Calculated properties

| compound | space group | case | functional | remark | result |
|---|---|---|---|---|---|
| Ti4C2SSe | P-6m2 | Cl substituting for S, 1 in 4 | LDA | - | density of states within about 0.4 eV of the Fermi energy 0.359 states/eV per atom |
| rhombohedral Sc4RuRh2Sn | R-3m, no. 166 | Bi dopant on a Sn site (Bi_Sn), site fraction 1/4 | LDA | - | density of states within about 0.4 eV of the Fermi energy 0.517 states/eV per atom |
| tetragonal Zr2BiO2 | I4/mmm, no. 139 | neutral Zr antisite on the Bi site (Zr_Bi), 25-atom simulation cell | r2SCAN | - | density of states within about 0.4 eV of the Fermi energy 0.413 states/eV per atom |
| orthorhombic TiV2C2 | Immm, no. 71 | - | LAK | - | density of states within about 0.4 eV of the Fermi energy 0.425 states/eV per atom |
| tetragonal Ca4SnP | P4/mmm, no. 123 | Ga dopant on a Sn site (Ga_Sn), site fraction 1/4 | PBEsol | - | density of states within about 0.4 eV of the Fermi energy 0.397 states/eV per atom |
| La4Rh3 | I-43d | neutral Rh-on-La antisite, 28-atom cell | r2SCAN+D3(BJ)-ATM | - | density of states within about 0.4 eV of the Fermi energy 0.593 states/eV per atom |
| hexagonal BaMgAu | P-6m2, no. 187 | - | LDA | - | density of states within about 0.4 eV of the Fermi energy 0.694 states/eV per atom |
| V7Pd | I4/mmm | Pt substituting for Pd, 1 in 4 | r2SCAN | - | density of states within about 0.4 eV of the Fermi energy 0.967 states/eV per atom |
| rhombohedral Ti7C3N4 | R-3m, no. 166 | - | LDA | - | density of states within about 0.4 eV of the Fermi energy 0.329 states/eV per atom |
| tetragonal Zr2Ta3C5 | I4/mmm, no. 139 | - | BEEF-vdW | - | density of states within about 0.4 eV of the Fermi energy 0.287 states/eV per atom |
| C15 ScAl2 | - | Ge dopant on an Al site (Ge_Al), site fraction 1/16 | r2SCAN | - | density of states within about 0.4 eV of the Fermi energy 0.462 states/eV per atom |
| triclinic Zr2WTiTe8 | P-1, no. 2 | - | rVV10 | - | density of states within about 0.4 eV of the Fermi energy 0.593 states/eV per atom |
| PdTe4 | Pmna | P substituting for Te (4-fold site), 1 in 32 | rMS-RPBEl | - | density of states within about 0.4 eV of the Fermi energy 0.492 states/eV per atom |
| tetragonal Ti3IrO | I4/mcm, no. 140 | - | r2SCAN+rVV10 | - | density of states within about 0.4 eV of the Fermi energy 0.702 states/eV per atom |
| Hf2Ge | I4/mcm | V substituting for Ge, 1 in 8 | v2-sregTM | - | density of states within about 0.4 eV of the Fermi energy 0.709 states/eV per atom |
| Sc4As3Se | Cmmm | neutral As vacancy (site 1 of 2), 32-atom cell | HSE12 | - | density of states within about 0.4 eV of the Fermi energy 0.245 states/eV per atom |
| CsCl-type CoFe | - | Os dopant on a Fe site (Os_Fe), site fraction 1/16 | LDA | - | density of states within about 0.4 eV of the Fermi energy 1.127 states/eV per atom; spin polarisation of the electronic states near the Fermi level -62.62 %; net spin magnetization integrated over the cell 68.92 μB; largest local spin magnetic moment μ_spin 2.696 μB |
| trigonal Mo2C | P-31m, no. 162 | N dopant on a C site (N_C) (site 1 of 2), site fraction 1/9 | BEEF-vdW | - | density of states within about 0.4 eV of the Fermi energy 0.690 states/eV per atom |
| monoclinic Ca2SnSb2 | C2/m, no. 12 | - | LDA | - | density of states within about 0.4 eV of the Fermi energy 0.392 states/eV per atom |
| monoclinic YAg8Al4 | C2/m, no. 12 | Pb dopant on an Ag site (Pb_Ag) (12-fold site), site fraction 1/16 | optB88-vdW | - | density of states within about 0.4 eV of the Fermi energy 0.320 states/eV per atom |
| HfVS2Se2 | - | neutral Hf vacancy in a sheet, 36-atom cell | PBEsol | - | density of states within about 0.4 eV of the Fermi energy 0.426 states/eV per atom; spin polarisation of the electronic states near the Fermi level 31.82 %; net spin magnetization integrated over the cell 3.157 μB; largest local spin magnetic moment μ_spin 0.682 μB |
| orthorhombic Nb2MoVS8 | Pmm2, no. 25 | - | r2SCAN | - | density of states within about 0.4 eV of the Fermi energy 0.360 states/eV per atom; spin polarisation of the electronic states near the Fermi level -19.60 %; largest local spin magnetic moment μ_spin 1.293 μB |
| monoclinic Ti5Zn2Ga5 | C2/m, no. 12 | neutral vacancy on the Zn sublattice (V_Zn), 36-atom simulation cell | r2SCAN+SOC | - | density of states within about 0.4 eV of the Fermi energy 0.603 states/eV per atom |
| ThMn12-type Be12Ti | - | - | PBEsol | - | density of states within about 0.4 eV of the Fermi energy 0.205 states/eV per atom |
| cubic AuInSn | F-43m, no. 216 | Zn dopant on an In site (Zn_In), site fraction 1/8 | LDA | doubtful | density of states within about 0.4 eV of the Fermi energy 0.337 states/eV per atom |
| RbFe2Te3 | Cmcm | neutral Te-on-Fe antisite, 24-atom cell | PBEsol | - | density of states within about 0.4 eV of the Fermi energy 0.670 states/eV per atom; spin polarisation of the electronic states near the Fermi level -8.72 %; net spin magnetization integrated over the cell 2.292 μB; largest local spin magnetic moment μ_spin 2.570 μB |
| orthorhombic Ba2CuO3 | Immm, no. 71 | - | AM05 | - | density of states within about 0.4 eV of the Fermi energy 0.124 states/eV per atom |
| LaYPd4Al2 | P-6m2 | - | PBEsol | - | density of states within about 0.4 eV of the Fermi energy 0.541 states/eV per atom |
| Fe2B2O5 | P-1 | - | SOGGA11 | - | density of states within about 0.4 eV of the Fermi energy 0.227 states/eV per atom; spin polarisation of the electronic states near the Fermi level -99.63 %; largest local spin magnetic moment μ_spin 3.612 μB |
| Y3As2Bi | P-3m1 | - | HSE06 | - | density of states within about 0.4 eV of the Fermi energy 0.136 states/eV per atom |
| monoclinic Pd2Au3Cu | C2/m, no. 12 | - | HSEsol | - | density of states within about 0.4 eV of the Fermi energy 0.276 states/eV per atom |
| rhombohedral Co2AuSi4 | R-3m, no. 166 | - | HSE06 | - | density of states within about 0.4 eV of the Fermi energy 0.305 states/eV per atom |